| Formula | System | Functional | Remark | Lower-bound Δlog₁₀(uptake rate) at 250 °C (H-terminated SiGe minus SiOCH) | Lower-bound Δlog₁₀(uptake rate) at 350 °C (H-terminated SiGe minus SiOCH) | Upper bound on log10 of the uptake rate ratio of H-terminated SiGe to SiOCH at 250 °C | Upper bound on log10 of the uptake rate ratio of H-terminated SiGe to SiOCH at 350 °C |
|---|---|---|---|---|---|---|---|
| Si0.5Ge0.5(100)-(2×1), with one H on each dimer atom versus methylated amorphous SiO2 (a model of SiOCH), with 2.8 Si-CH3 and 1.4 OH per nm² | initial uptake of tricarbonyl(2,3-dimethylbutadiene)ruthenium with no inhibitor, precursor at 10 Pa | transition-state theory on ωB97M-V//r²SCAN+rVV10 (no better than guessing on published processes) | r2SCAN+rVV10 missed its lab check on sticking probabilities; first steps on ideal surfaces, not a film's selectivity; one patch of a glass that a learned potential made; the limits are for a further step that takes 1 s or no time; the slab may have a lower form; this approach missed its lab check on selectivity; uptake on H-terminated SiGe may be too low; uptake on SiOCH may be too low | -2.8 | -1.9 | -1.2 | 0.8 |